formula & system & theory & remark & result \\
\hline
β-silicon nitride & complex formed by a N monovacancy and substitutional Al on the Si site, charge 0, on the N site with 3 Si at 1.73 Å, atom: Al with 3 N at 1.81 Å, part of the defect & PBEsol ΔSCF on r2SCAN geometries & such values missed their lab check, which had only other elements & Al 2p binding energy minus that of aluminum substituting for silicon in charge state -1 1.23 eV \\
the aqueous reaction HF + H16Ge10O2 (SMILES [OH][Ge]1([OH])[GeH]2[GeH2][GeH]3[GeH2][GeH]([GeH2]2)[GeH2][GeH]1[GeH2]3) → H17FGe10O2 (SMILES [OH][Ge]([OH])([F])[GeH]1[GeH2][GeH]2[GeH2][GeH2][GeH2][GeH]([GeH2]2)[GeH2]1) & undissociated molecules at 1 mol/L in pure water, no explicit solvent & LC-ωPBE-D3(BJ)/SMD//B3LYP-D4 & checked against only a few measurements; the continuum hydrates HF too weakly & Gibbs free energy of reaction at 25 °C -5.5 kJ mol⁻¹ \\
electron-induced loss of a singly charged bromine cation from gas-phase MoCl₃Br₂ leaving neutral MoCl₃Br and 2 free electrons & - & PBE0-D3(BJ)//ωB97X-D3(BJ) & not checked against measurements & reaction threshold energy from thermochemistry at 0 K 13.02 eV \\
P-doped wurtzite Al₀.₆₇Sc₀.₃₃N (8.33% anion substitution) & zero stress, one Al₃₂Sc₁₆P₄N₄₄ special quasirandom structure (SQS) & r2SCAN+rVV10 & - & Q_Bader(Al), mean 2.48 e; Q_Bader(Sc), mean 1.87 e; Q_Bader(N), mean -2.30 e; Q_Bader(P), mean -2.06 e \\
third transition state in the aqueous cleavage of the Si-N bond of Si(NH2)2F-NHSiH3 (a cluster model of silicon nitride) by water (helped by ethylenediamine) & 3 further explicit waters, etchant at 1 mol/L, associative path; at this point: H transfer & B3LYP-D4/C-PCM & - & Si-N bond distance (bond to the leaving group) 1.917 angstrom; magnitude of the imaginary frequency ν‡ 1108 cm^-1 \\
AlH₂F(a) → AlHF(a) + H(a) on NiAl(110)-Al/Ni & - & RPBE//rev-vdW-DF2 & - & reaction barrier measured from the adsorbed reactant 0.09 eV; transition-state energy referenced to the vapour-phase reactant -1.32 eV \\
bare α-Al2O3(1-102) & recoil ejection of Al from the surface, Al sitting 0.41 Å below the top atom, 5-fold coordinated to substrate O, kicked straight out along the normal, lateral cell area 1.22 nm², 0 K & RPBE on r2SCAN geometries & not checked against measurements & E_removal (neutral Al to infinite separation, unrelaxed) 14.09 eV \\
(Ca, Hf)-codoped w-GaN with Ca on 8.33% and Hf on 8.33% of cation sites & film orientation (0001), -2% biaxial strain, Ga₄₀Ca₄Hf₄N₄₈ simulation cell, one quasi-random structure & r2SCAN+rVV10 & the same calculation in HSE06 missed its lab check & computed energy gap (counting any defect levels) 2.15 eV \\
the aqueous cleavage of the Si-Ge bond of Si(OSiH3)3-GeH3 (a cluster model of SiGe under its native oxide) by HF2⁻ & 3 further explicit waters, etchant at 1 mol/L, associative path & B3LYP-D4/C-PCM & this method missed its lab check; B3LYP-D4 and ωB97M-V disagree, so the saddle may be misplaced; ωB97M-V's barriers for Ge and SiGe are far above those from measured etch rates & Gibbs free energy increase at 25 °C between the two points that define the ωB97M-V barrier 89.8 kJ mol⁻¹ \\
the gas-phase reaction Ir(thd)(cod) + H2 → IrH(cod) + Hthd & cod: 1,5-cyclooctadiene, thd: 2,2,6,6-tetramethyl-3,5-heptanedionato & transition-state theory on ωB97M-V & not checked against measurements; the saddle lies below the separated products; oxidative addition wasn't searched & log10 of the reaction frequency per molecule (s⁻¹) in 100 Pa of co-reactant at 200 °C -9.7; log10 of the reaction frequency per molecule (s⁻¹) in 100 Pa of co-reactant at 300 °C -6.1; log10 of the reaction frequency per molecule (s⁻¹) in 100 Pa of co-reactant at 400 °C -4.6 \\
cyclo[C(CCH)CHCHCHCHCH]* on Mo(110) & - & r2SCAN+rVV10//rev-vdW-DF2 & the same calculation in rev-vdW-DF2 missed its lab check on binding energies & free energy of adsorption with harmonic vibrational contributions at 200 °C and 10 Pa -4.71 eV; free energy of adsorption with harmonic vibrational contributions at 300 °C and 10 Pa -4.40 eV; free energy of adsorption with harmonic vibrational contributions at 400 °C and 10 Pa -4.09 eV \\
O₂_ads on cobalt (0001) & - & rev-vdW-DF2 & this method missed its lab check on binding energies; some starts fell apart, so it may be short-lived & free energy of adsorption with harmonic vibrational contributions at 200 °C and 10 Pa 0.31 eV; free energy of adsorption with harmonic vibrational contributions at 300 °C and 10 Pa 0.54 eV; free energy of adsorption with harmonic vibrational contributions at 400 °C and 10 Pa 0.77 eV \\